Computed values

When silicon substituted for nickel at the (111) twin boundary in MnP-structured NiSi (0.88 solute atoms/nm²) is calculated with PBEsol + Landauer transport (remark: the same calculation in r2SCAN missed its lab check on pure metals' clean boundaries; may not be converged), the increase in resistance-area product over the clean boundary is -0.010 fΩ m², the areal resistance is 1.46 fΩ m², the mean electron reflectivity is 47.5 % and the area-normalized Landauer conductance is 0.3261 ×10¹⁵ S/m².
We ran RPBE//r2SCAN+rVV10 on the etch step *TiCl + HCl(g) → *TiCl-Cl + H (on 1 O) (HCl splitting its H-Cl bond; once the site has reacted with 1 HCl) on bare anatase TiO2(101) (1.16 nm² cell) (remark: not checked against measurements) and found that its pre-reaction adsorption energy, negative for a bound state is -0.11 eV.
We ran HSE06 on r2SCAN geometries on a Zn atom (bonded to 5 O; 3.76 Å from the defect) at an O vacancy holding one H (charge +1; as H on metal; the missing O was bonded to 2 Ga and 1 Zn; nearest metals Zn at 1.9 Å, Ga at 1.9 Å, Ga at 1.9 Å, Ga at 3.2 Å and Ga at 3.4 Å) in amorphous phase of In-Ga-Zn-O with 1:1:4 cation stoichiometry (remark: such values missed their lab check; a learned potential made the glass) and found that its C_Q (e²qQ/h) of ⁶⁷Zn is 15.2 MHz.
When gaseous AlMe2(dmp) (name: (3-dimethylaminopropyl)dimethylaluminium) is calculated with ωB97X-D3(BJ), the zero-point vibrational energy (ZPVE) is 6.584 eV.
We ran RPBE//rev-vdW-DF2 on the reaction Zr(MeCp)* → Zr(cyclo[C(CH2)CHCHCHCH])* + H* on Si-terminated ZrSi2(021) (axes c < a < b) (remark: this method puts whole depositions too far uphill) and found that its ΔE$_{rxn}$ (species adsorbed separately) is 0.04 eV.
When the first transition state in the aqueous cleavage of the Si-O bond of Si(OH)2-O in the ring Si(OH)2O(SiH2O)4 (a cluster model of SiO2) by HF2⁻ (3 further explicit waters, etchant at 1 mol/L, associative path; at this point: Si-F forms) is calculated with ωB97M-V/SMD//B3LYP-D4, the Si(central)–O(leaving) Wiberg index is 0.67, the IAO-derived charge of the silicon center is 1.89 e, the IAO charge on the leaving O is -1.01 e and the Wiberg index of the developing Si···F bond is 0.25.
We ran PBEsol + Landauer transport on the bcc Mo Σ7(321)[$\bar{1}$11] symmetric tilt GB with Ta solute (substituted for Mo, areal solute concentration 5.38 atoms/nm²) (remark: the same calculation in r2SCAN missed its lab check on pure metals' clean boundaries; the solute changed the boundary's structure; may not be converged) and found that its increase in resistance-area product over the clean boundary is 0.093 fΩ m², its areal resistance is 0.831 fΩ m², its mean electron reflectivity is 50.6 % and its area-normalized Landauer conductance is 0.6087 ×10¹⁵ S/m².
We ran r2SCAN + Landauer transport on Ni-doped Σ5 (210)[001] symmetric tilt grain boundary in fcc Cu (substituted for Cu, areal solute concentration 1.17 atoms/nm²) (remark: this method missed its lab check on pure metals' clean boundaries; the solute hardly binds there; the solute's site lies off the boundary plane) and found that its increase in resistance-area product over the clean boundary is 0.016 fΩ m², its areal resistance is 0.158 fΩ m², its mean electron reflectivity is 15.5 % and its area-normalized Landauer conductance is 0.9781 ×10¹⁵ S/m².
When an isolated system of one neutral rhodium atom and one neutral antimony atom (energy: CM frame, scattering: classical, potential: repulsive part, state: lowest found) is calculated with scalar-relativistic CCSD(T) (remark: not checked against measurements), the momentum-transfer cross section at 100 eV is 5.33 Å².
When an In atom (bonded to 6 O; 2.78 Å from the defect) at interstitial H (charge +1; as a hydroxyl; nearest metals Zn at 2.3 Å, Ga at 2.4 Å, In at 2.5 Å, In at 2.8 Å and Zn at 3.0 Å) in non-crystalline InGaZnO$_{4}$ formed by cooling at 3 kelvin per picosecond is calculated with DFT (r2SCAN) (remark: not checked against measurements; a learned potential made the glass; includes a lasting rearrangement of the glass; without the cell's charged background, about 0.2 eV higher per unit of positive charge; with the core hole its sign may differ), the initial-state contribution to the In 1s binding energy shift from the average over In atoms in the defect-free film is 0.15 eV and the In 1s binding energy shift in the initial-state approximation, relative to the same atom without the defect is -0.08 eV.
When Si–N scission by H$_{3}$PO$_{4}$(aq) at Si(OH)$_{2}$-NH in cyclo-Si(OH)$_{2}$NH(SiH$_{2}$NH)$_{2}$ (Si3N4 cluster model) (associative pathway, 3 additional explicit waters, etchant concentration 1 mol/L) is calculated with PBE0-D3(BJ)/SMD//B3LYP-D4 (remark: this method missed its lab check), the ΔG(separated reactants → reactant complex) at 25 °C is 4.1 kJ/mol, the Gibbs free energy of the first transition state (Si-O bond formation) relative to the separated reactants at 25 °C is 27.3 kJ/mol, the free energy of intermediate 1 (adduct) at 25 °C with respect to the separated reactants is 5.0 kJ/mol, the ΔG(separated reactants → adduct Int2) at 25 °C is 9.9 kJ/mol, the G(TS2) − G(separated reactants) for H transfer at 25 °C is 10.2 kJ/mol and the relative Gibbs energy of intermediate 3 (adduct, 25 °C, separated reactants = 0) is 10.3 kJ/mol.
We ran a mean-field microkinetic model on optB88-vdW//rev-vdW-DF2 (worse than guessing on published processes) on the Ir(Me-amd)(CO)$_{2}$/O$_{3}$ process for thermal Ir ALD on Ir(111) (doses: 10 Pa for 2 s then 100 Pa for 10 s, with 5 s purges, Me-amd: N,N'-dimethylacetamidinate) (remark: this model missed its lab check; the model has no sink for the precursor's carbon, so any that stays limits growth; saturation is unsure, as dense layers rebuild the surface) and found that its lower limit of the ALD temperature window (scanned from 50 to 400 °C) is 200 °C.
When the F$_\text{i}$ defect in cubic In$_{2}$O$_{3}$ is calculated with DD-RSH-CAM (remark: a lower state may be missing; the carriers may be the host's own; a charge may not be stable; a further charge may be stable; this method missed its lab check), the highest thermodynamically stable charge state is 1 e.
When the reaction NbCp(CO)4(g) + Si2Cl6(g) + 23/6 H2(g) → NbSi2(s) + 5/3 CH3CCH(g) + 4 CO(g) + 6 HCl(g) is calculated with RPBE//rev-vdW-DF2 (remark: this method missed its lab check, putting depositions too far uphill), the reaction energy (electronic) is 7.65 eV, the free energy change of the reaction at 200 °C, 1 bar of each gas is 3.05 eV, the free energy change of the reaction at 300 °C, 1 bar of each gas is 2.14 eV and the free energy change of the reaction at 400 °C, 1 bar of each gas is 1.24 eV.
We ran r2SCAN with half a core hole on the O atom (of those within 4 Å) whose 1s level changes most at an O vacancy (charge +2) in amorphous phase of In-Ga-Zn-O with 1:1:2 cation stoichiometry (remark: such values missed their lab check; a learned potential made the glass; some sites aren't minima in HSE06; most sites include a lasting rearrangement of the glass) and found that its centre of gravity of the oxygen K-edge X-ray absorption from 528 to 548 eV, with 1 eV broadening and the energy scale set by the measured ZnO peak, largest of 16 site values is 539.17 eV, its site-to-site variation (1σ) in the O K-edge XAS centroid energy across 16 sites is 0.28 eV, its O K-edge onset shift relative to the same atom without the defect, averaged over 16 sites is -0.19 eV, its change in onset energy of an atom's O K-edge absorption on introducing the defect, lowest of 16 sites is -0.78 eV, its displacement of the oxygen K-edge absorption threshold energy from the same atom's defect-free value, maximum over 16 sites is 0.87 eV and its 1σ scatter of the energy shift of the O K-edge XAS onset over 16 sites is 0.49 eV.
We ran DFT (r2SCAN) on an O atom (bonded to 2 In, 1 Ga and 1 Zn; 4.00 Å from the defect) at interstitial H (charge +1; as a hydroxyl; nearest metals In at 2.5 Å, Zn at 2.6 Å, In at 2.8 Å, In at 2.8 Å and Zn at 2.8 Å) in amorphous In-Ga-Zn oxide (In:Ga:Zn = 3:1:1) (remark: not checked against measurements; a learned potential made the glass; includes a lasting rearrangement of the glass; without the cell's charged background, about 0.2 eV higher per unit of positive charge; with the core hole its sign may differ) and found that its initial-state contribution to the O 1s binding energy shift from the average over O atoms in the defect-free film is 0.36 eV and its O 1s binding energy shift in the initial-state approximation, relative to the same atom without the defect is 0.12 eV.
We ran HISS on the V$_\text{Si}$ defect in beta-Si$_{3}$N$_{4}$ (net magnetization 0 μB (q = -2), 1 μB (q = -3)) (remark: a lower electronic state was found; such values missed their lab check) and found that its lattice relaxation energy in charge state -2, starting from the relaxed structure of charge state -3 is 2.78 eV and its lattice relaxation energy in charge state -3, starting from the relaxed structure of charge state -2 is 3.49 eV.
When the reaction N(surface) + 3 HCl(g) → 3 Cl(surface) + NH3(g) on AlN(10$\bar{1}$0), initially unterminated, after 4.3 N/nm² were exchanged for 3 Cl each (0.93 nm² slab cell) is calculated with RPBE//r2SCAN+rVV10 (remark: not checked against measurements; a rebuilt layer, which a real surface needn't reach), the mean ΔE$_{rxn}$ from zero up to this coverage is -2.54 eV and the average ΔE of reaction over the coverage range from 3.2 per nm² to the present coverage is -1.02 eV.
We ran optB88-vdW//r2SCAN+rVV10 on the reaction MoF6 → MoF5* + F* at a full inhibitor layer of acetic acid (bound by AcOH → C2H3O2* + ½ H2; 7.4 per nm²) on bare (110) face of tungsten (in-plane cell area 1.48 nm²) (remark: not checked against measurements; the inhibitors move aside, over an unknown barrier) and found that its reaction energy with the products still adsorbed, referenced to the separated reactants is -0.31 eV.
When a free-standing HfO$_{2}$ slab (parent phase: monoclinic P21/c, orientation: (001), cation layers: 6) (HCl adsorbed on both faces, 1 per 26 Å² on each) is calculated with HSE06 on r2SCAN+rVV10 geometries (remark: this method missed its lab check; sensitive to the arrangement of H; the k-mesh can miss a band edge), the IP (bulk VBM, average of both sides) is 8.64 eV.
We ran hybrid DFT (HSE06) on interstitial K in Zn2SnO4 [P4122] (remark: a lower state may be missing; this method missed its lab check) and found that its highest thermodynamically stable charge state is 1 e and its lowest stable net charge is 0.00 e.
We ran r2SCAN-D4//rev-vdW-DF2 on the sublimation Al2(tBu)2(NEtMe)2Cl2(s) → Al2(tBu)2(NEtMe)2Cl2(g) (crystal of discrete molecules packed in P$\bar{4}$21c, 4 f.u. in the primitive cell) (remark: the same calculation in rev-vdW-DF2 missed its lab check on differences between like compounds) and found that its sublimation energy at 0 K without ZPE is 109.0 kJ/mol, its subl. enthalpy (298 K, ΔE$_{static}$ − 2RT approximation) is 104.0 kJ/mol and its ΔE$_{disp}$ (D4 part of the static sublimation energy) is 68.7 kJ/mol.
We ran rev-vdW-DF2 on tmeda adsorbed on Si-terminated NiSi2(111) (tmeda: tetramethylethylenediamine) and found that its zero-point energy change on adsorption (ΔZPE) is 0.1 eV, its net Bader charge of the adsorbate is 0.01 e, its ΔWF on adsorption, 1.15 nm² per adsorbate is -1.86 eV and its highest unscaled harmonic adsorbate frequency ω$_{max}$ is 3035 cm-1.
When the F⁻ + InCl dissociation channel of isolated InFCl⁻ is calculated with ωB97M-V//ωB97X-D3(BJ) (remark: not checked against measurements), the ΔE$_{diss}$(0 K) is 2.62 eV.